formula, space group, case, theory, remark, result, experiment
CrFMoO4, No. 129, -, r²SCAN+U and HSE06, has imaginary modes, electronic permittivity 3.82; refractive index 1.95; birefringence 0.311; reflectance below the gap 0.104; electronic polarisability 10.6 Å³ per formula unit; highest polar longitudinal frequency 1000 cm-1, -
I4O12Ti, No. 2, p-type transport, r²SCAN with spin–orbit coupling, -, highest power factor over relaxation time (300 K) 11 ×10¹⁰ W/(m K² s); highest power factor over relaxation time (600 K) 15 ×10¹⁰ W/(m K² s); highest power factor over relaxation time (900 K) 16 ×10¹⁰ W/(m K² s), -
Pb2O(OH)I, C2/m, holes, HSE06 with spin–orbit coupling, -, Seebeck coefficient at 600 K (doping 1e+18 per cm³) 706 μV/K; Seebeck coefficient at 600 K (doping 1e+19 per cm³) 508 μV/K; Seebeck coefficient at 600 K (doping 1e+20 per cm³) 310 μV/K; Seebeck coefficient at 600 K (doping 1e+21 per cm³) 123 μV/K, -
N2PtS2, No. 12, -, r²SCAN and r²SCAN+rVV10, -, electronic permittivity 6.68; ionic permittivity 0.51; refractive index 2.58; birefringence 1.244; reflectance below the gap 0.195; electronic polarisability 15.5 Å³ per formula unit, -
Ba3Ag2S4, C2/m, -, r²SCAN+rVV10, -, "rms displacement at 298 K (S, a) 0.103 Å; rms displacement at 298 K (S, b) 0.104 Å; rms displacement at 298 K (S, c) 0.102 Å", -
Ba2CoH6O6, No. 14, -, r²SCAN+U, without LO-TO splitting, highest zone-center phonon frequency 3711 cm⁻¹, -
strontium silver antimonide SrAg4Sb2, No. 166, CB electrons, r²SCAN with spin–orbit coupling, "The undoped crystal's own electrons and holes change the coefficient by 10 μV/K or more up to 10²¹ per cm³ at 300 K, up to 10²¹ at 600 K and up to 10²¹ at 900 K, and the second set's often at heavier doping and lower temperature too. Those values hang on the overlap, and on giving electrons and holes the same relaxation time. r2SCAN can close a real gap. HSE06 gives these bands no gap", Seebeck coefficient at 900 K (doping 1e+18 per cm³) -28 μV/K; Seebeck coefficient at 900 K (doping 1e+19 per cm³) -28 μV/K; Seebeck coefficient at 900 K (doping 1e+20 per cm³) -30 μV/K; Seebeck coefficient at 900 K (doping 1e+21 per cm³) -35 μV/K, -
copper gallium telluride CuGaTe2, No. 156, CB electrons, r²SCAN with spin–orbit coupling, "The undoped crystal's own electrons and holes change the coefficient by 10 μV/K or more up to 10²⁰ per cm³ at 300 K, up to 10²¹ at 600 K and up to 10²¹ at 900 K, and the second set's often at heavier doping and lower temperature too. Those values hang on the overlap, and on giving electrons and holes the same relaxation time. r2SCAN can close a real gap", highest power factor over relaxation time (300 K) 21 ×10¹⁰ W/(m K² s); highest power factor over relaxation time (600 K) 56 ×10¹⁰ W/(m K² s); highest power factor over relaxation time (900 K) 82 ×10¹⁰ W/(m K² s), -
potassium antimonide KSb2, No. 12, p-type transport, HSE06 with spin–orbit coupling, -, Seebeck coefficient at 600 K (doping 1e+18 per cm³) 598 μV/K; Seebeck coefficient at 600 K (doping 1e+19 per cm³) 465 μV/K; Seebeck coefficient at 600 K (doping 1e+20 per cm³) 268 μV/K; Seebeck coefficient at 600 K (doping 1e+21 per cm³) 77 μV/K, -
LiUN2, I41/amd, at 600 K, r2SCAN, -, frequency below which heat is carried (50%) 50 cm-1; frequency below which heat is carried (90%) 205 cm-1, -
yttrium bismuth tin oxide YBiSn2O7, No. 74, p-type transport, r²SCAN with spin–orbit coupling, -, Seebeck coefficient at 600 K (doping 1e+18 per cm³) 644 μV/K; Seebeck coefficient at 600 K (doping 1e+19 per cm³) 447 μV/K; Seebeck coefficient at 600 K (doping 1e+20 per cm³) 256 μV/K; Seebeck coefficient at 600 K (doping 1e+21 per cm³) 112 μV/K, -
Cu2HgGeTeS3, Cm, -, r²SCAN with spin–orbit coupling, "The undoped crystal's own electrons and holes change the coefficient by 10 μV/K or more up to 10¹⁸ per cm³ at 300 K, up to 10¹⁹ at 600 K and up to 10²⁰ at 900 K, and the second set's often at heavier doping and lower temperature too. Those values, of which some even have their sign reversed, hang on the gap, and on giving electrons and holes the same relaxation time. r2SCAN usually makes a gap too narrow. HSE06 gives these bands a gap of 0.80 eV", "undoped Seebeck coefficient (best conducting, 300 K) -248 μV/K; undoped Seebeck coefficient (best conducting, 600 K) -74 μV/K; undoped Seebeck coefficient (best conducting, 900 K) -63 μV/K; undoped Seebeck coefficient (second, 300 K) -150 μV/K; undoped Seebeck coefficient (second, 600 K) -139 μV/K; undoped Seebeck coefficient (second, 900 K) -125 μV/K", -
barium tin antimonide Ba2SnSb2, No. 36, -, r²SCAN+rVV10 and r²SCAN, -, mean electronic permittivity 13.00, -
CuAu-ordered Ga0.5Al0.5As, -, -, r2SCAN, -, vibrational free energy (50 K) 39 meV/atom; vibrational free energy (100 K) 36 meV/atom; vibrational free energy (200 K) 20 meV/atom; vibrational free energy (298 K) -6 meV/atom; vibrational free energy (600 K) -126 meV/atom; vibrational free energy (1000 K) -345 meV/atom, -
La3Gd5O12, I212121, -, r²SCAN and HSE06, -, largest shear thickness coupling k2 0.0 %; largest clamped film e31f 0.02 C/m²; largest harvesting figure 0 GPa, -
hauerite (MnS2), -, -, r2SCAN, -, highest mode slope 1.9 cm-1/GPa; highest mode Gruneisen parameter 0.26; least Gruneisen parameter of modes from 50 cm-1 0.0; bulk modulus 66 GPa, "bulk modulus = 76 GPa (hauerite, static compression)"